Computed values

CdBaO₂ (P3₁21, no. 152) by PET-OMat-S (machine-learned potential) => lowest ω_opt(Γ) (< 0 if imaginary) 20.01 cm-1
Zr₂N₂Se (P6₃/mmc, no. 194), +1% biaxial strain in the (0001) plane by PET-OMAD-S+D3(BJ) (machine-learned potential) => lowest ω_opt(Γ) (< 0 if imaginary) 77.62 cm-1
ordered WSe₁.₅Te₀.₅ (P3m1, no. 156), -3% biaxial strain in the (0001) plane by optB88-vdW => lowest ω_opt(Γ) (< 0 if imaginary) 20.59 cm-1
Mn₄CdMgTe₆ (P3m1, no. 156) by SevenNet-0 (machine-learned potential) (remark: not the ground state) => lowest ω_opt(Γ) (< 0 if imaginary) 17.40 cm-1
Nb2OSe3 (P3m1) by r2SCAN+D3(BJ) => lowest ω_opt(Γ) (< 0 if imaginary) -586.5 cm-1
LaWN3 (Pmc21), on the lattice of YWN3 by r²SCAN => lowest ω_opt(Γ) (< 0 if imaginary) 61.13 cm-1, average electronic part of the relative permittivity 9.264, isotropically averaged refractive index n(λ → ∞) 3.044
PtScLaSi₂ (I-4m2, no. 119) by PET-MAD-S 1.6 (machine-learned potential) => lowest ω_opt(Γ) (< 0 if imaginary) 83.05 cm-1
Na2HgBr2I2 (P1) by HSE03+SOC => lowest ω_opt(Γ) (< 0 if imaginary) 26.72 cm-1